First-principles data

compound	symmetry	case	method	remark	result
Os2Al3	I4/mmm	-	PBEsol + Boltzmann transport	the same calculation in r2SCAN missed its lab check	phonon-limited electrical resistivity along a at 673 K 26.0 μΩ cm; electron-phonon resistivity at 673 K along [001] 109 μΩ cm; orientationally averaged phonon-limited resistivity at 673 K 34.8 μΩ cm
P4mm PbZr0.5Ti0.5O3(001) slab between two NbO2-terminated SrNbO3(001) electrodes held at the same potential	-	17 cation planes thick, ending in PbO, ordered alloy, cubic perovskite SrNbO3 strained to fit the film, abrupt single-domain model, planes counted from the interface that the polarization points away from	r2SCAN+rVV10	not checked against measurements	average cation Bader charge in cation layer 7 1.40 e; average cation Bader charge in cation layer 8 2.45 e; average cation Bader charge in cation layer 9 1.40 e; average cation Bader charge in cation layer 10 2.45 e; average cation Bader charge in cation layer 11 1.40 e; average cation Bader charge in cation layer 12 2.45 e
zinc blende Ge0.5Si0.5	-	point defect K_Ge	HSE06 + a hydrogenic model with r2SCAN's band mass	not converged with the cell's size	trap level E_t − E_v (1−/0) 0.03 eV; trap depth E_c − E_t (1−/0) 1.06 eV
amorphous InGaZnO4 generated with a cooling rate of 270 K/ps	-	Zn atom (bonded to 4 O; 3.94 Å from the defect) at interstitial H (charge +1; as a hydroxyl; nearest metals Ga at 2.3 Å, Ga at 2.7 Å, Zn at 2.7 Å, In at 2.8 Å and Zn at 3.0 Å)	r2SCAN	not checked against measurements; a learned potential made the glass; without the cell's charged background, about 0.2 eV higher per unit of positive charge; with the core hole its sign may differ	initial-state Zn 1s core-level binding energy shift relative to the Zn average in the defect-free film 0.06 eV; initial-state Zn 1s core-level binding energy shift relative to the same atom in the defect-free structure 0.05 eV